{"formula": "InAlP2", "sg": "P-4m2", "case": "Cl on P's site", "xc": "DD-RSH-CAM", "(2+/0) transition level above the valence band [eV]": 1.33, "(2+/0) transition level below the conduction band [eV]": 1.05}
{"formula": "β-Ga2O3", "sg": "C2/m", "case": "Zr on Ga's site next to a vacancy of O, on the Ga site with 6 O neighbours at a mean 2.00 Å and the O site with 3 Ga neighbours at a mean 1.87 Å, net spin 1 μB at charge +2 and 0 μB at charge +1, in a metastable form at charge +2", "xc": "DD-r2SCAN", "remark": "one charge is never the lowest (negative U); the pair isn't bound at some charges", "(2+/+) double donor level above the valence band [eV]": 2.32, "(2+/+) double donor level below the conduction band [eV]": 3.22}
{"formula": "m-HfO2", "case": "Si dopant on a Hf site next to a Si dopant on a Hf site, N↑ − N↓ equivalent to 0 μB at q = -2 and 1 μB at q = -3, higher-lying local minimum at q = -2", "xc": "DD-r2SCAN", "remark": "one charge is never the lowest (negative U); the pair isn't bound at some charges", "(2-/3-) triple acceptor level above the valence band [eV]": 5.98, "(2-/3-) triple acceptor level below the conduction band [eV]": 0.60}
{"formula": "substitutional Nb on the Te site in freestanding 2H-MoTe2 monolayer", "xc": "hybrid DFT (HSE06)", "remark": "such values missed their lab check", "(+/0) donor level above the valence band [eV]": 0.63, "(+/0) donor level below the conduction band [eV]": 0.94, "CTL (+1/0) w.r.t. vacuum [eV]": -4.59, "(0/-) acceptor level above the valence band [eV]": 1.13, "(0/-) acceptor level below the conduction band [eV]": 0.44, "CTL (0/-1) w.r.t. vacuum [eV]": -4.09}
{"formula": "4H-CSi", "case": "S dopant on a C site next to a C self-interstitial, C(h) site, total magnetization 0 μ_B (q = +2) and 1 μ_B (q = +1)", "xc": "HISS", "remark": "it has rearranged away from the named sites; the pair isn't bound at some charges; this method missed its lab check", "(2+/+) double donor level above the valence band [eV]": 1.49, "(2+/+) double donor level below the conduction band [eV]": 2.19}
{"formula": "monoclinic O2Zr", "case": "Nb dopant on a Zr site next to an Y dopant on a Zr site, global-minimum configuration found for each charge state", "xc": "HSEsol", "remark": "its two charges lie on unlike sites or axes; not checked against measurements", "(0/-) acceptor level above the valence band [eV]": 4.13, "pressure coefficient of the (0/-1) charge transition level with respect to the valence band edge [meV/GPa]": 22, "pressure coefficient of the depth of the (0/-1) charge transition level below the conduction band edge [meV/GPa]": -16}
{"formula": "C", "sg": "Fd-3m", "case": "Ge on C's site next to Mg on C's site, net spin 0 μB at charge 0 and 1 μB at charge -1", "xc": "hybrid DFT (HSE06)", "remark": "it has rearranged away from the named sites", "(0/-) acceptor level above the valence band [eV]": 4.54, "(0/-) acceptor level below the conduction band [eV]": 0.76}
{"formula": "α-Al2O3", "case": "Pt dopant on an Al site, global-minimum configuration found for each charge state", "xc": "DFT (r2SCAN)", "remark": "not checked against measurements", "(+/0) donor level above the valence band [eV]": 3.37, "pressure coefficient of the (+1/0) charge transition level with respect to the valence band edge [meV/GPa]": 15, "pressure coefficient of the depth of the (+1/0) charge transition level below the conduction band edge [meV/GPa]": 35}
{"formula": "AlAs4In3", "sg": "P-43m", "case": "Re dopant on an Al site, chemically ordered alloy", "xc": "r2SCAN+rVV10 with HSE06 band edges", "remark": "spin-orbit coupling matters here, and is left out; less sure for a partly filled d or f shell; a charge may not be stable", "(2+/+) double donor level above the valence band [eV]": 0.29, "(2+/+) double donor level below the conduction band [eV]": 0.75}
{"formula": "bixbyite In2O3", "case": "H interstitial next to an O self-interstitial, N↑ − N↓ equivalent to 1 μB at q = +2 and 0 μB at q = +1, higher-lying local minimum at q = +1", "xc": "DD-r2SCAN", "remark": "the pair isn't bound at some charges", "(2+/+) double donor level above the valence band [eV]": 1.11, "(2+/+) double donor level below the conduction band [eV]": 2.41}
{"formula": "w-AlN", "case": "Ti dopant on an Al site next to a H interstitial, N↑ − N↓ equivalent to 1 μB at q = +1 and 0 μB at q = 0, higher-lying local minimum at q = 0", "xc": "hybrid DFT (HSE06)", "remark": "one charge is never the lowest (negative U); a lower electronic state was found", "(+/0) donor level above the valence band [eV]": 4.88, "(+/0) donor level below the conduction band [eV]": 0.72}
{"formula": "wurtzite CdSe", "sg": "P6_3mc", "case": "Pt interstitial", "xc": "r2SCAN+rVV10 with HSE06 band edges", "remark": "a lower state may be missing; spin-orbit coupling matters here, and is left out; less sure for a partly filled d or f shell; a charge may not be stable", "(2+/+) double donor level above the valence band [eV]": 0.26, "(2+/+) double donor level below the conduction band [eV]": 1.32}